Task: estimate the vdW-DF-cx result for In₂HfCl₂Br₄ (0 0 1) (space group C2/m, No. 12) (17.9 Å film).
Answer: ionization potential 6.54 eV

Task: estimate the SOGGA11 result for Ag₇AuAl₂Sb (space group Cm, No. 8).
Answer: volume 18.8 Å³ per atom

Q: What does r²SCAN give for a neutral Cu self-interstitial (Cuᵢ) in FrCu₃S₂ (space group P3̄m1, No. 164) (36-atom cell, from the pure elements)?
A: The defect formation energy is 2.28 eV.

Task: estimate the r²SCAN result for Tl substituting for Cd in CdZnSi2As4 (space group I-4) (1 in 5).
Answer: lattice constant a 5.780 Å, lattice constant c 11.01 Å, mean distance from the doped site to its 4 nearest neighbours 2.716 Å and change in volume per atom 1.265 %

Q: What does optB88-vdW give for a neutral Zn vacancy (site 1 of 3) in Hg2Zn5Te7 (space group I-4m2) (28-atom cell, from the pure elements) (remark: doubtful: it includes the strain energy of another functional's geometry)?
A: The defect formation energy is 1.83 eV.

Task: estimate the r²SCAN result for Zr₃Ni₄Si₂ (101̄0) (space group P6̄2m, No. 189) (16.3 Å film).
Answer: mean distance to the nearest neighbour 2.442 Å, distance between the film's outermost nuclei 15.03 Å and shortest distance between two atoms 2.384 Å

Q: What does r²SCAN+D3(BJ) give for a neutral Li self-interstitial (Liᵢ) in lithium hydroxide (space group P4/nmm, No. 129) (48-atom cell)?
A: The largest shift of a host atom is 0.363 Å.

Q: What does HSE06 give for ordered AgTe₀.₅S₁.₅ (0 1 0) (space group Cc, No. 9) (11.4 Å film)?
A: The ionization potential is 5.77 eV.

Task: estimate the r²SCAN result for a neutral Cu vacancy (V_Cu) in Pt₄PdCu₄ (space group I4/mmm, No. 139) (27-atom cell, from the pure elements).
Answer: defect formation energy 1.37 eV

Q: What does optB88-vdW give for SnPb2Se4 (space group Cm) (remark: doubtful: it includes the strain energy of another functional's geometry)?
A: The energy of formation is -0.42 eV per atom.

Q: What does optB88-vdW give for Hf2ZrSeTe5 (space group P3m1)?
A: The density of states within about 0.4 eV of the Fermi level is 0.231 states/eV per atom.

Task: estimate the r²SCAN result for Cs₂Al₂P₂S (0 1 0) (space group C2/m, No. 12) (9.9 Å film).
Answer: surface energy 0.45 J/m²

Q: What does PBEsol give for WVO₄ (space group P4̄2₁m, No. 113)?
A: The density of states within about 0.4 eV of the Fermi level is 0.418 states/eV per atom, the shear modulus (Hill average) is 125.1 GPa, the Young's modulus (Hill average) is 326.7 GPa, the elastic constant C11 is 379.0 GPa, the elastic constant C12 is 260.0 GPa and the elastic constant C13 is 203.2 GPa.

Task: estimate the HISS result for calcium tungsten oxide (1 0 1) (space group I4₁/a, No. 88) (14.2 Å film) (remark: doubtful: it includes the strain energy of another functional's geometry).
Answer: surface energy 0.62 J/m²

Task: estimate the r²SCAN+rVV10 result for a Pb substitutional (Pb_Si) in BC8 silicon (1 in 64).
Answer: substitution energy 1.23 eV

Q: What does PBEsol give for Fe₂Ni (space group Pnma, No. 62)?
A: The net moment is 1.73 μB per atom.